Calculated properties

K₂UTe₂Se (C2/m, monoclinic) was studied in r2SCAN+rVV10, where its states at the Fermi level per eV per atom of its element (U 6d) equals 0.052, its states at the Fermi level per eV per atom of its element (U 5f) equals 0.79, its states at the Fermi level per eV per atom of its element (Te 5s) equals 0.003, its states at the Fermi level per eV per atom of its element (Te 5p) equals 0.053 and its states at the Fermi level per eV per atom of its element (Se 4p) equals 0.026.